DFT results

Within RPBE-D3//r2SCAN+rVV10, Si2Cl6 adsorption on fluorinated rutile-phase SnO2(110) (4.7 F_t and 4.7 F_br per nm²) (0.78 intact molecules per nm²) (remark: not checked against measurements; depends on the slab's thickness; at best metastable, as a reacted form is lower in r2SCAN+rVV10) is found to have an adsorbate binding energy Eb (more negative = stronger binding) of -0.42 eV.
Within r2SCAN+rVV10//rev-vdW-DF2, NiI2 adsorbed on Al-terminated NiAl(100) (remark: the same calculation in rev-vdW-DF2 missed its lab check) is found to have an adsorption energy ΔE_ads (exothermic negative) of -5.37 eV and a formation energy, ΔE_form, using solid Ni, HI gas and H2 gas as references of -4.79 eV.
SiH4 adsorbed on F-precovered Ir(211) with 12.8 F atoms per nm² (surface cell area 1.09 nm²) was studied in RPBE//rev-vdW-DF2 (remark: the same calculation in rev-vdW-DF2 missed its lab check on clean surfaces; the layer rearranges into a higher form than its reference, and a lower one may exist; a pose with a barely broken bond is lower; an adsorbed state may be short-lived; it may split as it lands), where its adsorption energy ΔE_ads (exothermic negative) equals 0.64 eV.
Within RPBE//rev-vdW-DF2, PF3-precovered Ru(0001) (1.9 PF3 per nm²) with adsorbed RuH2(PF3)4 (surface cell area 1.59 nm²) (remark: the same calculation in rev-vdW-DF2 missed its lab check on clean surfaces; an adsorbed state may be short-lived; it may split as it lands) is found to have an adsorption energy ΔE_ads (exothermic negative) of 0.81 eV.